Simulation summary

Within HISS, Te on O's site in monoclinic HfO2 (P21/c) (on the O site with 4 Hf neighbours at a mean 2.20 Å, net spin 1 μB at charge +5 and 0 μB at charge +4, in a metastable form at charge +5) (remark: it has rearranged away from the named sites; one charge is never the lowest (negative U); an unsure charge correction; such values missed their lab check) is found to have a classical (Franck-Condon) emission energy for radiative electron capture at charge +5 of 4.22 eV and a vertical photoionization energy for electron emission from charge state +4 of 6.48 eV.